crystal  space group  theory  remark  E_form [eV per atom]  experiment
InSbS2  P4/mmm  HSE06  -  -0.1  -
BeCu2SnTe4  I-42m  MS1  -  -0.2  -
V2W2O11  R-3m  GGA-PBEsol  doubtful: it includes the strain energy of another functional's geometry  -2.1  -
tetragonal TiVSi  #129  N12  -  -0.9  -
tetragonal Ti2Ge  #140  r2SCAN+rVV10  -  -0.6  -
hexagonal TiAlSi  #189  AM05  doubtful: it includes the strain energy of another functional's geometry  -0.5  -
trigonal Hf2Nb3N4  #164  vdW-DF-cx  doubtful: it includes the strain energy of another functional's geometry  -1.7  -
hexagonal RbTaSe2  #187  r²SCAN  -  -1.0  -
AgHg2BSe4  Pmn21  HSE06  -  -0.2  -
trigonal Al2CF2  #164  GGA-PBEsol  -  -1.7  -
HfZrSiP  R3m  MS-B86bl  -  -0.9  -
rhombohedral Hf2NbCN  #160  r²SCAN  -  -1.2  -
monoclinic Ag2GeS3  #9  HSE06  -  -0.3  Ag2GeS3 (Cmc21): formation enthalpy = -198 kJ/mol (298 K, EMF)
HfAgInSn  Pmmm  HSE06  doubtful: it includes the strain energy of another functional's geometry  -0.2  -
rhombohedral Ga2Al5P4As3  #160  PET-OMat-S (machine-learned potential)  -  -0.5  -
rhombohedral TlTaF6  #166  HSE06  -  -3.1  -